First-principles data

HSE06 gives Ge-site As paired with Ge-site Si in rutile GeO₂ [P4₂/mnm] (charge 0, spin 1/2, about C2v symmetry, nucleus: O with 2 Ge at 1.86 to 1.88 Å and 1 As at 1.95 Å, 1.95 Å from the atom with the most spin, mean of 2 alike) (remark: this charge is never the stable one) a ¹⁷O principal hyperfine coupling constant (smallest in magnitude) of -104 MHz, a ¹⁷O HFC principal value A_ii (second largest in magnitude) of -105 MHz, a largest-magnitude principal value of the ¹⁷O hyperfine tensor of -138 MHz and a core-polarization contribution to the ¹⁷O isotropic hyperfine coupling constant of 7.22 MHz.
r2SCAN+rVV10 predicts that the band of the up-and-down vibration of H bonded to three Ir (one mode per cell) at the reacting site after the step SiHMe3 → SiMe3* + H* on clean (111) surface of iridium (supercell cross-section 1.0 nm²) (remark: such values missed their lab check in r2SCAN+rVV10; the product may have lower forms) has a harmonic frequency of 1178 1/cm and a vibrational wavenumber in the harmonic approximation with hydrogen exchanged for deuterium of 834 1/cm.
HSE06 ΔSCF gives a Si atom (bonded to 1 H at 1.46 Å and 3 O at 1.59 to 1.69 Å; bonded to the added H; 0.1 Å into the amorphous Al2O3 from the interface) at an O vacancy with added 2 H (charge +2; 0.4 Å into the amorphous Al2O3 from the interface) in a stack of amorphous Al2O3 on amorphous SiO2 (remark: atoms' shifts narrowly missed their lab check; one small model of the interface; includes a wider rearrangement of the stack; the frozen core made Si's shifts 12% too large in test molecules) a change in the same atom's Si 2p binding energy on introducing the defect of 1.19 eV.
r2SCAN gives substitutional P on the Si site at the CoSi₂(111)/3C-SiC(111) coincidence interface (both sides Si-terminated) (1 solute per 1.10 nm², 9:13 surface unit cell match, twist angle 13.9°, SiC strain 1.5% and 1.5%) (remark: this method missed its lab check; an idealized interface, with no sites tried inside the SiC) a Rice-Wang ΔW_sep per solute, solute retained on the cleaved CoSi₂ surface (< 0 embrittling) of -0.22 eV and a ΔW_sep (solute on the CoSi₂ fracture surface) of -0.03 J/m².